First-principles data

- Hf₂NbGe₂ (P4/mbm, no. 127): PET-OMat-S (machine-learned potential) lowest optical phonon at the zone centre (negative if imaginary) 70.55 cm⁻¹
- MnInSi (Pnma, no. 62): DFT-PBEsol lowest optical phonon at the zone centre (negative if imaginary) -53.66 cm⁻¹